DFT results

[rev-vdW-DF2] decomposition of Co(CH2CHCH2)(CO)3* to Co(CH2CHCH)(CO)3* + H* over silicon-terminated CoSi2(111) with preadsorbed iodine (6.1 atoms/nm²), in-plane cell area 1.49 nm² (remark: this method missed its lab check on clean surfaces' barriers; the barrier may be far too high, as the path may not begin at the reactant's lowest pose; the layer rearranges into a higher form than its reference, and a lower one may exist; the search may have missed a lower arrangement of the layer): barrier height from the adsorbed reactant to the transition state = 1.52 eV, Ea,app (from the gas-phase reactant) = 1.07 eV
[optB88-vdW//rev-vdW-DF2] the reaction Ru(cymene)(chd)* → Ru(chd)* + cymene* on Ru(10-15), chd: 1,3-cyclohexadiene, cymene: p-cymene (remark: the same calculation in rev-vdW-DF2 missed its lab check; an adsorbate's ring lies on the surface, and has nearly left its metal; the barrier may be too low, as DFT didn't follow the whole path): barrier height from the adsorbed reactant to the transition state = 0.67 eV
[optB88-vdW//rev-vdW-DF2] elementary step CH3CO* → CH3* + CO* on Rh(111) at an O precoverage of 11.9 nm⁻², in-plane cell area 1.01 nm² (remark: the same calculation in rev-vdW-DF2 missed its lab check on clean surfaces' barriers): barrier height from the adsorbed reactant to the transition state = 1.32 eV, reverse activation barrier from the separately adsorbed products = 1.69 eV, change in transition-state energy from the clean surface, with both energies relative to the gas = 0.86 eV
[rev-vdW-DF2] reaction EtCpH* → (EtCp)* + H* on Al/Ru-terminated RuAl(110), EtCpH: 1-ethylcyclopentadiene (remark: this method missed its lab check): barrier height from the adsorbed reactant to the transition state = 0.46 eV, Ea,app (from the gas-phase reactant) = -1.72 eV
[optB88-vdW//rev-vdW-DF2] splitting of surface-bound N2H4 into 2 surface-bound NH2 fragments on molybdenum(321) with a pre-existing bromine coverage of 6.3 atoms per nm², in-plane cell area 1.11 nm² (remark: the same calculation in rev-vdW-DF2 missed its lab check on clean surfaces' barriers): barrier height from the adsorbed reactant to the transition state = 0.52 eV, reverse activation barrier from the separately adsorbed products = 3.27 eV, change in transition-state energy from the clean surface, with both energies relative to the gas = 0.71 eV
[r2SCAN+rVV10//rev-vdW-DF2] HCHO* → HCO* + H* on Ir(111) with 2.5 Me-amd per nm², 1.61 nm² cell, Me-amd: N,N'-dimethylacetamidinate (remark: the same calculation in rev-vdW-DF2 missed its lab check on clean surfaces' barriers): barrier height from the adsorbed reactant to the transition state = 0.11 eV, reverse activation barrier from the separately adsorbed products = 0.79 eV
[r2SCAN+rVV10//rev-vdW-DF2] MoOCl4* → MoCl4* + O* on the Mo/Si-terminated (110) surface of tetragonal MoSi2 (remark: the same calculation in rev-vdW-DF2 missed its lab check; it probably has a faster way to split): barrier height from the adsorbed reactant to the transition state = 0.55 eV, Ea,app (from the gas-phase reactant) = -4.62 eV